Calculations on the cesium aluminum molybdenum oxide CsAlMo₂O₈ [P3̄m1, no. 164] with HSE06 yield a computed VBM–CBM gap of 5.43 eV.
With r2SCAN, we obtain for Zr₂Ge₂PS [P4mm, no. 99] a shear modulus μ of 81 GPa and an E of 200 GPa.